DFT results

PBEsol predicts that the (001) surface plane of triclinic ruthenium tetraphosphide (thickness t = 11.6 Å) has a conduction band minimum below the vacuum level of 4.80 eV.
When HfO2 (phase not stated) is measured, the electron affinity is 2.5 eV. PBEsol gives the (100) surface plane of rutile hafnium oxide (thickness t = 9.6 Å) a conduction band minimum below the vacuum level of 3.56 eV.
HSE06@PBE predicts that a 2D form of tetragonal ZrPbS₂F₂ [No. 99] (1L) (remark: doubtful) has a conduction band minimum below the vacuum level of 4.37 eV.
r2SCAN predicts that a 2D form of orthorhombic SnPb₃O₄ [No. 25] (1L) (remark: doubtful) has a conduction band minimum below the vacuum level of 2.31 eV.